Computed values

Sr$_2$SeO (P4/mmm) was studied in GGA-PBEsol, where its density equals 4.610 g/cm³, its mean distance to the nearest neighbour equals 2.896 Å, its mean distance from O to its 6 nearest neighbours equals 2.898 Å and its mean distance from Se to its 6 nearest neighbours equals 2.898 Å. Within WC, Na$_4$IF$_3$ (Pm$\bar{3}$m) is found to have a computed band gap of 4.60 eV. Within GGA-PBEsol, In$_3$CuAg (P3m1) is found to have an energy of formation of 0.04 eV per atom. MoNbCN (P3m1) was studied in revPBE, where its energy of formation equals -0.37 eV per atom. ruthenium aluminide (RuAl) (P$\bar{6}$m2) was studied in PBE+SOC, where its density of states within about 0.2 eV of the Fermi level equals 0.550 states/eV per atom and its mean Fermi velocity equals 5.981 10⁵ m/s. Within GGA-PBEsol, B2 AuY (remark: without LO-TO splitting) is found to have a top optical phonon of 104 cm⁻¹. AlBaGeH (P3m1) was studied in GGA-PBEsol, where its shear modulus (Hill average) equals 40.10 GPa, its Young's modulus (Hill average) equals 95.25 GPa, its elastic constant C11 equals 129.8 GPa, its elastic constant C12 equals 29.78 GPa, its elastic constant C13 equals 25.76 GPa and its elastic constant C33 equals 62.81 GPa. Within DFT-LDA, alpha-tungsten carbide is found to have a computed band gap of 0.00 eV. When WC (P-6m2) is measured, the band gap is 0 eV (a metal, no gap).